First-principles data

Q: What does r2SCAN give for Sc2HfTaRu4 (P4/mmm, no. 123)?
A: The phonon-limited resistivity at 300 K along the best direction in r2SCAN is 4.30 μΩ cm, the ratio of the highest to the lowest resistivity by direction in r2SCAN is 1.03, the phonon-limited resistivity at 77 K by Ziman's formula in r2SCAN is 0.61 μΩ cm, the rise of the phonon-limited resistivity with temperature at 300 K in r2SCAN is 0.369 % per K, the Drude lifetime of the electrons at 300 K in r2SCAN is 45.5 fs and the plasma energy in r2SCAN is 4.98 eV.

Task: estimate the r2SCAN result for Sc8ZrN6 (R-3).
Answer: phonon-limited resistivity at 300 K along the best direction in r2SCAN 17.54 μΩ cm and product of density and phonon-limited resistivity at 300 K 100.9 μΩ cm g/cm³

Task: estimate the r2SCAN result for Mg3Zr9C2N10 (P-3m1).
Answer: phonon-limited resistivity at 300 K along the best direction in r2SCAN 18.26 μΩ cm, ratio of the highest to the lowest resistivity by direction in r2SCAN 1.17, phonon-limited resistivity at 77 K by Ziman's formula in r2SCAN 1.23 μΩ cm, rise of the phonon-limited resistivity with temperature at 300 K in r2SCAN 0.483 % per K, Drude lifetime of the electrons at 300 K in r2SCAN 11.2 fs and plasma energy in r2SCAN 4.76 eV

Q: What does r2SCAN give for SrCaPt2Cd (Pnma)?
A: The phonon-limited resistivity at 300 K along the best direction in r2SCAN is 32.14 μΩ cm, the ratio of the highest to the lowest resistivity by direction in r2SCAN is 1.35, the phonon-limited resistivity at 77 K by Ziman's formula in r2SCAN is 8.18 μΩ cm, the rise of the phonon-limited resistivity with temperature at 300 K in r2SCAN is 0.340 % per K, the Drude lifetime of the electrons at 300 K in r2SCAN is 9.8 fs and the plasma energy in r2SCAN is 3.71 eV.

Task: estimate the r2SCAN result for Hf3Be4C5 (R-3m, no. 166).
Answer: phonon-limited resistivity at 300 K along the best direction in r2SCAN 15.48 μΩ cm, ratio of the highest to the lowest resistivity by direction in r2SCAN 1.88, phonon-limited resistivity at 77 K by Ziman's formula in r2SCAN 1.26 μΩ cm, rise of the phonon-limited resistivity with temperature at 300 K 0.526 % per K, Drude lifetime of the electrons at 300 K in r2SCAN 27.0 fs and plasma energy in r2SCAN 3.14 eV

Q: What does r2SCAN give for Tb3Pd4As4 (Immm, no. 71)?
A: The phonon-limited resistivity at 300 K along the best direction in r2SCAN is 56.93 μΩ cm.

Task: estimate the r2SCAN result for NaCl-type scandium monoselenide.
Answer: phonon-limited resistivity at 300 K along the best direction in r2SCAN 55.80 μΩ cm, ratio of the highest to the lowest resistivity by direction in r2SCAN 1.00, phonon-limited resistivity at 77 K by Ziman's formula 11.58 μΩ cm, rise of the phonon-limited resistivity with temperature at 300 K in r2SCAN 0.345 % per K, Drude lifetime of the electrons at 300 K in r2SCAN 2.4 fs and plasma energy in r2SCAN 6.01 eV

Task: estimate the r2SCAN result for CoNi3Be4 (Im-3m, no. 229).
Answer: phonon-limited resistivity at 300 K along the best direction in r2SCAN 3.67 μΩ cm, ratio of the highest to the lowest resistivity by direction in r2SCAN 1.00, phonon-limited resistivity at 77 K by Ziman's formula in r2SCAN 0.24 μΩ cm, rise of the phonon-limited resistivity with temperature at 300 K in r2SCAN 0.456 % per K, Drude lifetime of the electrons at 300 K in r2SCAN 50.0 fs and plasma energy in r2SCAN 5.17 eV

Task: estimate the r2SCAN result for RhGa5 (I4/mcm).
Answer: phonon-limited resistivity at 300 K along the best direction in r2SCAN 51.40 μΩ cm, ratio of the highest to the lowest resistivity by direction in r2SCAN 1.52, phonon-limited resistivity at 77 K by Ziman's formula in r2SCAN 12.93 μΩ cm, rise of the phonon-limited resistivity with temperature at 300 K in r2SCAN 0.349 % per K, Drude lifetime of the electrons at 300 K in r2SCAN 4.4 fs and plasma energy in r2SCAN 4.07 eV

Task: estimate the r2SCAN result for DyGa3 (R-3m, no. 166).
Answer: phonon-limited resistivity at 300 K along the best direction in r2SCAN 23.37 μΩ cm

Task: estimate the r2SCAN result for LaPd2PtB (P4mm, no. 99).
Answer: phonon-limited resistivity at 300 K along the best direction in r2SCAN 10.77 μΩ cm, ratio of the highest to the lowest resistivity by direction in r2SCAN 1.42, phonon-limited resistivity at 77 K by Ziman's formula in r2SCAN 2.33 μΩ cm, rise of the phonon-limited resistivity with temperature at 300 K in r2SCAN 0.377 % per K, Drude lifetime of the electrons at 300 K 25.6 fs and plasma energy in r2SCAN 3.77 eV

Task: estimate the r2SCAN result for Ni2BeSi (Fm-3m, no. 225).
Answer: phonon-limited resistivity at 300 K along the best direction in r2SCAN 7.90 μΩ cm, ratio of the highest to the lowest resistivity by direction in r2SCAN 1.00, phonon-limited resistivity at 77 K by Ziman's formula in r2SCAN 1.02 μΩ cm, rise of the phonon-limited resistivity with temperature at 300 K 0.386 % per K, Drude lifetime of the electrons at 300 K in r2SCAN 10.6 fs and plasma energy in r2SCAN 7.64 eV

Q: What does r2SCAN give for ScTiNbB6 (P-6m2, no. 187)?
A: The phonon-limited resistivity at 300 K along the best direction in r2SCAN is 7.25 μΩ cm, the ratio of the highest to the lowest resistivity by direction in r2SCAN is 1.39, the phonon-limited resistivity at 77 K by Ziman's formula is 0.36 μΩ cm, the rise of the phonon-limited resistivity with temperature at 300 K in r2SCAN is 0.514 % per K, the Drude lifetime of the electrons at 300 K in r2SCAN is 43.0 fs and the plasma energy in r2SCAN is 3.77 eV.

Q: What does r2SCAN give for LiSn2As2 (R-3m, no. 166)?
A: The phonon-limited resistivity at 300 K along the best direction in r2SCAN is 78.51 μΩ cm, the ratio of the highest to the lowest resistivity by direction in r2SCAN is 1.20, the phonon-limited resistivity at 77 K by Ziman's formula in r2SCAN is 18.10 μΩ cm, the rise of the phonon-limited resistivity with temperature at 300 K in r2SCAN is 0.343 % per K, the Drude lifetime of the electrons at 300 K in r2SCAN is 5.3 fs and the plasma energy in r2SCAN is 3.32 eV.

Task: estimate the r2SCAN result for TiCuAl4 (I4/mmm, no. 139).
Answer: phonon-limited resistivity at 300 K along the best direction in r2SCAN 12.71 μΩ cm, ratio of the highest to the lowest resistivity by direction in r2SCAN 2.57, phonon-limited resistivity at 77 K by Ziman's formula in r2SCAN 1.49 μΩ cm, rise of the phonon-limited resistivity with temperature at 300 K in r2SCAN 0.402 % per K, Drude lifetime of the electrons at 300 K in r2SCAN 13.9 fs and plasma energy in r2SCAN 4.70 eV

Task: estimate the r2SCAN result for BaCo2Al9 (P6/mmm).
Answer: phonon-limited resistivity at 300 K along the best direction in r2SCAN 8.92 μΩ cm, ratio of the highest to the lowest resistivity by direction in r2SCAN 2.36, phonon-limited resistivity at 77 K by Ziman's formula in r2SCAN 1.70 μΩ cm, rise of the phonon-limited resistivity with temperature at 300 K in r2SCAN 0.393 % per K, Drude lifetime of the electrons at 300 K in r2SCAN 34.0 fs and plasma energy in r2SCAN 3.15 eV